| Crystal | Space group | System | Functional | Density of states within about 0.4 eV of the Fermi level [states/eV per atom] |
|---|---|---|---|---|
| La3Pt2Si4 | C2/m, #12 | - | HSE | 0.446 |
| BaSr3Pd | Pm-3m, #221 | Ag on the Pd site (Ag_Pd), 12.5% Ag | r²SCAN+SOC | 0.840 |
| ZrNbW2N4 | P-6m2 | neutral W-on-Nb antisite, 32-atom cell | HSE | 0.231 |
| MnAl6 | Cmcm, #63 | Ga on the Mn site (Ga_Mn), 1 in 4 | HSE | 0.317 |